Simulation summary

We ran r2SCAN ΔSCF on r2SCAN+rVV10 geometries on a surface Hf atom (bonded to 6 O, and to O of the adsorbate; 3.7 Å below the adsorbate-free surface's top heavy atom) beside reacted HCHO (turned into CH3O2 (with OH from the slab, on Hf)) on HfO2 (amorphous, 6.7 surface OH per nm²) (coverage 0.84 per nm²) (remark: its lab check passed, but had no case like this; one small patch, and a learned potential made the glass; its calibration, in a metal, may not carry over; other products may be lower; less sure for a transition metal in a compound) and found that its Hf 4f7/2 XPS binding energy referred to the vacuum level of the surface before adsorption and calibrated to a single measured peak is 21.04 eV.